Computed values

We ran GGA-PBEsol on monoclinic ordered Ge0.25Si0.75 [Cm, monoclinic] and found that its atomic volume is 21.4 Å3/atom.
We ran GGA-PBEsol on a substitutional In impurity at the Pt site in a sheet of PtSe2 (25% In doping) and found that its vacuum work function is 5.53 eV.
We ran GGA-PBEsol on a neutral Ga-on-Sc antisite defect (site 1 of 2) in rhombohedral ordered ScIn0.5Ga0.5O3 [R3, rhombohedral] (40-atom host supercell) and found that its average nearest-neighbor outward relaxation at the defect site is -0.069 Å and its maximum atomic displacement in the host lattice is 0.089 Å.
When a substitutional Al impurity at the Ge site (next to 4 Ge) in tetragonal ordered Si0.5Ge2.5C [P-42m, tetragonal] (substitution level 1/20) is calculated with GFN1-xTB (tight binding), the D(E) averaged from about 0.4 eV below to about 0.4 eV above EF is 0.181 states/eV per atom.